At the r2SCAN level, CaLa2ZrO6 [P2_1, No. 4] shows a bulk modulus B of 135 GPa. At the rev-vdW-DF2 level, PtAl2Se4 [P-3m1, No. 164] shows a heat of formation of -0.55 eV atom⁻¹. According to r2SCAN, Sr2MgSe2F2 [I4/mmm, No. 139] has a bulk modulus B of 52 GPa. At the the study of doping limits (r2SCAN+rVV10, against HSE06's band edges) level, Zn2InAl3Se8 [P-4, No. 81] shows an n-type doping limit below the conduction band minimum of 0.70 eV, a p-type pinning energy relative to the VBM of 0.86 eV and a lesser of the p-type doping limit above EV and the n-type doping limit below EC of 0.70 eV. According to r2SCAN, Nb20Co3Pt6Al [Pm, No. 6] (remark: the magnetic order is undecided) has a maximum local magnetic moment of 1.47 μ_B, a saturation magnetization of 0.08 T, a magnitude of the spin polarisation of the Fermi-level density of states of 6 % and an energy by which FM order is favored over the best competing order of 1 meV per magnetic atom. At the r2SCAN+rVV10 level, Rb3Mg2BrCl6 [P4/mmm] shows a heat of formation of -2.22 eV atom⁻¹. According to DD-RSH-CAM with spin-orbit coupling, AgBO2 [Cc, No. 9] has a calculated bandgap of 4.55 eV. At the HSE06+MBD-FI (on r2SCAN+rVV10's structures) level, Zn(NH2)F [Pmm2] (scheme: MBD-FI, parts: layers) shows an exfoliation energy at the HSE06+MBD-FI level of 38.4 meV/Å².